Ti-Ni-Al compound TiNiAl6 (C2/m, No. 12), (010) slab, 3.9 Å thick layer by DFT (PBEsol) => surface energy 1.52 J m⁻²
V-Rh-Pt compound VRh2Pt (Ama2, No. 40), (100) slab, 8.6 Å thick layer by DFT (PBEsol) => surface energy 2.49 J m⁻²
Pt4Sn (I4/m), (101) surface, 10.2 Å film by r2SCAN+SOC (remark: doubtful: it includes the strain energy of another functional's geometry) => surface energy 1.50 J m⁻²
ZrNi2Cu (I4/mmm), (100) surface, 3.8 Å film by BEEF-vdW (remark: doubtful: it includes the strain energy of another functional's geometry) => surface energy 1.90 J m⁻²